Calculated properties

compound & space group & case & functional & remark & mean defect scattering rate of 2 THz phonons [ns⁻¹] & mean defect scattering rate of 3 THz phonons [ns⁻¹] & mean defect scattering rate of 4 THz phonons [ns⁻¹] & mean defect scattering rate of 6 THz phonons [ns⁻¹] & mean defect scattering rate of 8 THz phonons [ns⁻¹] & mean defect scattering rate of 12 THz phonons [ns⁻¹] \\
\hline
3C-SiC & F-43m & Be on C's site, neutral, 2 unpaired electrons, 1e20 defects/cm³ & HSE06 (partly with r²SCAN force constants) + T-matrix and Boltzmann transport & the same calculation in r2SCAN missed its lab check; leaves out scattering by the defect's spin or reorientation; from a small supercell, whose images affect the defect strongly & 1.4 & 12 & 100 & 280 & 210 & 130 \\